calcium interstitial in amorphous SiOCN with 11% hydrogen, in the +2 charge state, mean over the most stable site of each cell | r2SCAN (remark: this method missed its lab check; the glass is a bond-switching model) | distance from Ca to its nearest atom 2.44 Å